{"compound": "B1 MgO", "system": "Hg_Mg, total magnetic moment 2 μB for q = +2 and 1 μB for q = +1", "method": "DFT (r2SCAN)", "remark": "one charge would lose its carrier to a band; such values missed their lab check", "effective vibrational energy ħΩ of the charge +2 state along the +2/+1 configuration coordinate [meV]": 54, "E_rel (q = +1, from the q = +2 geometry) [eV]": 0.89, "S (q = +1, from the q = +2 geometry)": 12, "effective vibrational energy ħΩ of the charge +1 state along the +2/+1 configuration coordinate [meV]": 61}
{"compound": "ordered Hf0.5Zr0.5O2", "space_group": "#7", "system": "(V_O + Y_Zr) complex, on the O sublattice with 1 Hf and 2 Zr neighbours, average bond length 2.11 Å, total magnetization 1 μB for q = +2 and 0 μB for q = +1", "method": "hybrid DFT (HSE06)", "remark": "such values missed their lab check", "effective vibrational energy ħΩ of the charge +2 state along the +2/+1 configuration coordinate [meV]": 27, "E_rel (q = +1, from the q = +2 geometry) [eV]": 1.48, "S (q = +1, from the q = +2 geometry)": 42, "effective vibrational energy ħΩ of the charge +1 state along the +2/+1 configuration coordinate [meV]": 31, "emission linewidth at 0 K for electron capture by the +2 charge state [eV]": 0.61}
{"compound": "anatase (TiO2)", "system": "V_Ti, spin magnetic moments of 0 and 1 μB in charge states -2 and -3, respectively, metastable in charge state -2", "method": "DFT (r2SCAN)", "remark": "one charge is never the lowest (negative U); one vibration describes it poorly; such values missed their lab check", "effective vibrational energy ħΩ of the charge -2 state along the -2/-3 configuration coordinate [meV]": 77, "effective vibrational energy ħΩ of the charge -3 state along the -2/-3 configuration coordinate [meV]": 36}